First-principles data

SiO$_2$ (amorphous, dried, strained exposed Si, 1.4 free OH/nm²), reaction GeH4 → GeH3* + H* (opening one of the surface's Si-O bonds), 1.45 nm² supercell, gas pressure 10 Pa; transition-state theory on HSE06-D3(BJ)//r2SCAN+rVV10 (remark: r2SCAN+rVV10 missed its lab check on sticking probabilities; one patch of a glass that a learned potential made; the slab has a lower form); Arrhenius activation energy for reaction from the adsorbed state (250 °C): 0.61 eV; log10(k/s⁻¹) from the adsorbed state at 250 °C: 5.0; base-10 logarithm of the reverse rate coefficient in s⁻¹ at 250 °C: 0.7; lg(r$_f$ / s⁻¹) per site, reverse reaction excluded, T = 250 °C: -1.7
SiI$_2$N(C(CH$_3$)(NCH$_3$))(CH$_3$)* → Me-amd* + SiI$_2$* on the Si-terminated CoSi$_2$(111) surface, Me-amd: N,N'-dimethylacetamidinate; rev-vdW-DF2 (remark: this method missed its lab check); E$_a$ from the adsorbed reactant: 0.66 eV
amorphous gallium zinc oxide (1:1 Ga:Zn) with one O replaced by N, O position with first-shell Ga at 1.88, 1.88, 1.97 Å in the undefected host, E$_F$ at the CB minimum, (1/2)N$_2$ and (1/2)O$_2$ as energy references; DD-PBE0 (remark: a learned potential made the glass; not checked against measurements, and a related check on crystals missed; a single hole may be bound too weakly; one site in one model); defect formation energy, q = 0: 4.37 eV
polar orthorhombic (Pca21) Hf0.5Zr0.5O2 with Ce on 9.38% of the cation sites, stress-free, one quasi-random Zr15Hf14Ce3O64 cell, uniform polarization reversal through the tetragonal structure; DFT-LDA (remark: the same calculation in r2SCAN+rVV10 missed its lab check; real films switch at far lower fields); intrinsic coercive field from max. dE/dP along the path, forward switching: 10.6 MV/cm; intrinsic coercive field from the maximum slope of the switching path, backward: 9.9 MV/cm